Simulation summary

When Si3GeSn2 (P3m1) is calculated with r2SCAN meta-GGA (remark: doubtful), the density of states within about 0.4 eV of the Fermi level is 0.195 states/eV per atom.